{"compound": "orthorhombic KLaSn₂O₆", "space_group": "Imm2", "method": "DFT-HSE06", "lattice constant a [Å]": 5.728, "lattice constant b [Å]": 8.035, "lattice constant c [Å]": 5.744, "density [g/cm³]": 6.425, "mean distance to the nearest neighbour [Å]": 2.138}